First-principles data

## lone Ru adatom on Ru(0001) precovered with 0.25 ML of C
r2SCAN+rVV10 results
remark: not checked against measurements; a lower route may have been missed; the adatom is metastable, as it's lower once it enters or rearranges the surface; it may sink or react before it hops; the added element's arrangement is assumed
hopping diffusion barrier in the easiest direction: 1.012 eV